DFT-r2SCAN run on CCaTaW in P6_3mc, no. 186 finished: largest atomic moment = 0.25 μB, magnetisation = 0.19 T, size of the spin polarisation at Fermi level = 1 %
DFT-r2SCAN run on Ni9S8 in Fm-3m, no. 225 finished: largest atomic moment = 1.19 μB, magnetisation = 0.22 T, size of the spin polarisation at Fermi level = 51 %, lead of parallel spins over the best other order = 6 meV per magnetic atom